Calculated properties

| crystal | space group | system | functional | remark | result |
|---|---|---|---|---|---|
| hexagonal SiC | P6$_{3}$mc | Si-site Al at the Si-core 90° partial (Shockley type, basal plane), 4H polytype, Burgers vector 1/3⟨1-100⟩, line along ⟨11-20⟩, glide plane (0001), core structure: glide set, with the single-period reconstruction, one defect per 12.3 Å of line | r²SCAN | not checked against measurements | transition level above the bulk valence band (+1/-1, at the core) 0.99 eV |
| In-Ga-Zn oxide (amorphous, 4:1:1 metal atomic ratio) | - | Ga atom (bonded to 4 O; 3.37 Å from the defect) at an O vacancy (charge 0; the missing O was bonded to 4 In; nearest metals In at 2.0 Å, In at 2.1 Å, In at 2.5 Å, In at 2.7 Å and Ga at 3.4 Å) | LAK on r2SCAN geometries | such values missed their lab check; a learned potential made the glass | quadrupole coupling C_Q of ⁷¹Ga 12.1 MHz |
| Br-substituted β-Si$_{3}$N$_{4}$(0001) (rearranged, initially clean, 4.0 N replaced per nm², 3 Br per replaced N) | - | removal of one surface atom as SiBr4(g), 1.50 nm² cell | rev-vdW-DF2//r2SCAN+rVV10 | not checked against measurements; a rebuilt layer, which a real surface needn't reach; an upper bound | removal energy (at the easiest site found, with any ligands taken from the surface) 1.57 eV |
| amorphous SiO2 with 4.1 OH per nm² | - | band of the Si-O stretch of OH bonded to Si (mixed with the antisymmetric Si-O stretch of O bonded to two Si; the lower in wavenumber of 2 such; 2 modes per cell) at the reacting site after the step O-H* + O-SiMe2(NMe2)* → (O)2SiMe2* + HNMe2 (earlier: SiMe2(NMe2)2 binds at O-H and loses NMe2 as HNMe2), 1.5 nm² cell | r2SCAN+rVV10 | one small patch, and a learned potential made the glass; the product may have lower forms | mean length of the stretching bonds 1.611 Å; Cartesian force constant between the bond's two atoms (along the bond) 29.5 eV/Å²; share of the named motion in the band 61 % |
| reactant complex of the gas-phase oxidative addition Rh(acac) + SiHCl3 → RhH(SiCl3)(acac) | - | triplet; acac: acetylacetonate | ωB97X-D3(BJ) | - | Rh-Cl distance (shorter additional bond between the two reactants) 2.43 Å; Rh-Cl Mayer bond order (shorter additional bond between the two reactants) 0.52; Rh-Cl distance (longer additional bond between the two reactants) 2.56 Å; Rh-Cl Mayer bond order (longer additional bond between the two reactants) 0.38; total Hirshfeld charge on the first reactant's atoms 0.07 e; net spin population on the first reactant's atoms 1.88 |
| amorphous In-Ga-Zn oxide (In:Ga:Zn = 1:3:2) | - | Zn atom (bonded to 5 O; to 4 O without the defect; 2.46 Å from the defect) at interstitial H (charge +1; as a hydroxyl; nearest metals Ga at 2.3 Å, Ga at 2.4 Å, Zn at 2.5 Å, Zn at 2.9 Å and Ga at 3.1 Å) | r²SCAN | such values missed their lab check; a learned potential made the glass; includes a lasting rearrangement of the glass; the sign means little, as η is near 1 | quadrupole coupling C_Q of ⁶⁷Zn 8.3 MHz; field-gradient asymmetry η 0.95 |
| In-Ga-Zn oxide (amorphous, 2:3:1 metal atomic ratio) | - | O atom (bonded to 2 In and 1 Ga; 2.99 Å from the defect) at an O vacancy with one H 2.5 Å away (charge -1; as H on metal; the missing O was bonded to 2 In, 1 Ga and 1 Zn; the metals nearest to the vacant site are In at 1.6 Å, Ga at 1.7 Å, Zn at 2.3 Å, In at 2.6 Å and In at 3.5 Å) | r²SCAN | not checked against measurements; a learned potential made the glass; metals trap two of the electrons, and in HSE06 such forms are almost never as stable as charge +1; without the cell's charged background, about 0.2 eV higher per unit of positive charge; with the core hole its sign may differ | initial-state O 1s binding-energy shift (relative to its element's mean in the defect-free film) 0.08 eV; initial-state O 1s binding-energy shift (relative to the same atom without the defect) -0.02 eV |
| indium gallium oxide (amorphous, 2 In per 1 Ga) | - | In atom (bonded to 5 O; 2.86 Å from the defect) at an O vacancy holding two H (charge +2; as one H on metal and a hydroxyl; the missing O was bonded to 2 In and 2 Ga; nearest metals Ga at 1.9 Å, In at 2.2 Å, In at 2.3 Å, Ga at 3.3 Å and Ga at 3.5 Å) | r²SCAN | not checked against measurements; a learned potential made the glass; without the cell's charged background, about 0.2 eV higher per unit of positive charge; with the core hole its sign may differ | initial-state In 1s binding-energy shift (relative to its element's mean in the defect-free film) 0.03 eV; initial-state In 1s binding-energy shift (relative to the same atom without the defect) 0.19 eV |
| bare β-Ga2O3(010) | - | ordered monolayer of the amine C12H27N (R-NH2 → RNH2*, R = dodecyl), 2.91 molecules per nm², 2 per cell | BEEF-vdW on rev-vdW-DF2 geometries | this kind of calculation missed its lab check; such changes were mostly too negative; includes a rearrangement of the surface | change in work function on coating (the step in the vacuum level, with no band bending) -1.86 eV |
| MoS$_{2}$–WS$_{2}$–MoS$_{2}$ trilayer slab with atomic planes in the sequence AbA BcB CaC from bottom to top | - | sites lettered from the bottom, anions in capitals, strained to a common lattice | rev-vdW-DF2 | not checked against measurements; this method probably binds layers somewhat too strongly | interlayer binding energy (per interface) 22.46 meV/Å² |
| zeta-Nb$_{2}$O$_{5}$ | - | niobium-site platinum (Pt$_{\mathrm{Nb}}$) | r2SCAN with HSE06 band edges | spin-orbit coupling matters here, and is left out; less sure for a partly filled d or f shell; the host's gap is unsure | transition level above valence band (+2/+1) 1.01 eV; transition level below conduction band (+2/+1) 3.05 eV; transition level above valence band (+1/0) 1.30 eV; transition level below conduction band (+1/0) 2.76 eV; transition level above valence band (0/-1) 1.61 eV; transition level below conduction band (0/-1) 2.45 eV |
| amorphous TiSi2O6 | - | one Cl2 molecule, at one cell's bottleneck, in a ring of 4 Ti, 5 Si and 9 O atoms, centred 2.2 Å from the nearest atom of the undisturbed glass, closest contact Cl to O 2.61 Å, at the transition state | r2SCAN+rVV10 | a learned potential made the glass; bonds of the glass change; for the intact gas, which may also react with the glass; counted from a lower form of the glass; a lower path may be missing | Bader charge of the molecule -0.02 e; bond length in the molecule 1.949 Å; largest displacement of an atom of the glass 0.81 Å; strain energy of the glass 1.09 eV |
| Mo(110) (clean surface) | - | F atom (bonded to Ti, and to Mo of the surface; one of 3 alike) of intact adsorbed TiF4, coverage 0.89 per nm² | PBEsol ΔSCF on r2SCAN+rVV10 geometries | not checked against measurements | core-level F 1s binding-energy shift (relative to F bonded to Ti in gaseous TiF4, after adding the adsorbate-free surface's work function) -3.59 eV |
| gaseous As(SH)3 | - | name: tris(sulfanyl)arsine | binary-encounter-Bethe (BEB) theory on G0W0 levels//ωB97X-D3(BJ) | not checked against measurements | total electron-impact ionization cross section at 10 eV 0.203 Å²; total electron-impact ionization cross section at 12 eV 1.56 Å²; total electron-impact ionization cross section at 15 eV 4.28 Å²; total electron-impact ionization cross section at 20 eV 8.58 Å²; total electron-impact ionization cross section at 30 eV 13.8 Å²; total electron-impact ionization cross section at 50 eV 17.0 Å² |
| an N vacancy with added F near the interface of Al2O3 on GaN(0001) | - | 6.2 Å into the GaN from interface 2, the N face, (000-1), of GaN against Al2O3 | r²SCAN | one site in one model; a metastable level in HSE06; the same calculation in HSE06 missed its lab check | transition level above valence band of GaN (+2/+1) 2.25 eV; transition level above valence band of GaN (+1/0) 1.83 eV |
| PtAl2 | Fm-3m | - | PBEsol on rescaled r2SCAN geometries | not checked against measurements | bulk ballistic conductance per area at 300 K (along [100]) 0.922 ×10¹⁵ S/m² |
| hydroxylated m-ZrO$_{2}$(001) with 7.5 bridging OH/nm² | - | band of the bend of OH bonded to two Zr (the 4th highest in wavenumber of 4 such; one mode per cell) at the reacting site after the step O-H* + MoO2Cl2 → O-MoO2Cl* + HCl, 1.1 nm² cell | r2SCAN+rVV10 | the product may have lower forms; less sure, as it couples to atoms that were held | share of the named motion in the band 74 % |
| tetragonal ZrSiO$_{4}$ | I4$_{1}$/amd | vacancy on the zirconium sublattice (V$_{\mathrm{Zr}}$), net spin 1 μB at charge +1 and 0 μB at charge 0 | HISS | this method missed its lab check | transition level above valence band (+1/0) 1.75 eV; transition level below conduction band (+1/0) 5.67 eV |
| indium zinc oxide (amorphous, 1 In per 3 Zn) | - | O atom (bonded to 2 In and 2 Zn at 1.95 to 2.21 Å), defect-free, quenched sample 5 | LAK on r2SCAN geometries | such values missed their lab check; a learned potential made the glass | quadrupole coupling C_Q of ¹⁷O 2.17 MHz |
| orthorhombic RhSi | Pnma | Cl bound to the Rh vacancy, Cl next to 4 Si and 1 Rh, including the vacancy's formation, Cl taken from Cl2 gas, removed Rh referred to the pure element | r²SCAN | not checked against measurements | solution energy (without zero-point energy) 4.14 eV; solution energy (with zero-point energy) 4.18 eV |
| reaction Ru(C2H5)Cp(CO)2* → Ru(C2H5)Cp(CO)* + CO* on Ru(10-15) | - | - | harmonic transition-state theory on optB88-vdW//rev-vdW-DF2 | the same calculation in rev-vdW-DF2 missed its lab check on barriers; an adsorbate's ring lies on the surface, and has nearly left its metal | log10 of the backward rate constant in s⁻¹ (300 °C, per site at unit coverages) -4.6 |
| HfZrO$_{4}$ | Pc | gallium–scandium complex (Ga$_{\mathrm{Hf}}$–Sc$_{\mathrm{Hf}}$), polar orthorhombic phase, Hf and Zr in alternate (001) planes, charge -1, spin 1/2, about C1 symmetry, nucleus: Sc with 7 O at 2.05 to 2.41 Å, part of the defect, 2.41 Å from the atom with the most spin | r2SCAN on HSE06 geometries | this charge is never the stable one | net spin on the atom (in its Voronoi cell) -0.008 electrons |
| Ti/Ag(100), single adatom at a close-packed step | - | - | transition-state theory on PBEsol with r2SCAN+rVV10's prefactor | the same calculation in r2SCAN+rVV10 missed its lab check on barriers; the adatom is metastable, as it's lower once it enters or rearranges the surface | rate per path of hopping along the step's foot (25 °C) 580000 s⁻¹; rate per path of hopping along the step's foot (100 °C) 1.3e+07 s⁻¹; rate per path of hopping along the step's foot (250 °C) 4.5e+08 s⁻¹; rate per path of hopping along the step's foot (400 °C) 3.2e+09 s⁻¹ |
| zinc blende BN | - | interstitial chromium diffusion, path: the lowest for long-range travel, charge +2 | r²SCAN | it may have changed its form; not checked against measurements | migration barrier at -1% strain under uniaxial stress along [110] in the most favourable orientation 2.322 eV |